Computed values

CuAl2 in I4/mcm, #140, substitutional Mn-Mn pair on Cu sites, θ phase, 96-atom host supercell / r2SCAN meta-GGA / Mn–Mn interatomic distance (most energetically favourable geometry identified) 2.33 Å
Rh in Fm-3m, #225, substitutional Mn-Mn pair on Rh sites, 108 atoms in the defect-free supercell / r2SCAN meta-GGA / Mn–Mn interatomic distance (most energetically favourable geometry identified) 4.65 Å